{"formula": "Sc₄RuCu₂", "sg": "R3̄m", "xc": "r2SCAN", "remark": "metallic, and in good metals electrons carry most of the heat", "bulk over shear modulus": 2.03, "longitudinal sound speed [km/s]": 5.17, "transverse sound speed [km/s]": 2.82, "mean sound speed [km/s]": 3.14, "Debye temperature [K]": 353, "minimum lattice thermal conductivity [W/(m K)]": 0.85}